Ca4CBr4 [I4/mmm] by GGA-PBE (remark: doubtful: the gap is so narrow that the bands may be inverted) -> hole mass (harmonic mean over directions) 0.520 m_e